DFT results

At the r2SCAN level, chalcopyrite-type zinc germanium diphosphide shows a shear modulus of 55 GPa and a Young's modulus of elasticity of 136 GPa.
At the r2SCAN level, Rh7Ir2 (P-31m) shows a shear modulus of 181 GPa and a Young's modulus of elasticity of 452 GPa.
According to r2SCAN, hexagonal AlScCO (P6_3mc, #186) has a shear modulus of 128 GPa and a Young's modulus of elasticity of 312 GPa.
According to r2SCAN+rVV10, distorted 1T-niobium(IV) telluride has a shear modulus of 26 GPa and a Young's modulus of elasticity of 65 GPa.
According to r2SCAN, Mg2TaN3 (Cmc21) has a shear modulus of 57 GPa and a Young's modulus of elasticity of 150 GPa.
At the r2SCAN level, full-Heusler VFe2Si shows a shear modulus of 131 GPa and a Young's modulus of elasticity of 325 GPa.
According to r2SCAN+rVV10, In4Bi3Sb (P-43m) has a shear modulus of 18 GPa and a Young's modulus of elasticity of 47 GPa.
At the r2SCAN level, tetragonal Rh2WMg (P4/mmm, #123) shows a shear modulus of 101 GPa and a Young's modulus of elasticity of 255 GPa.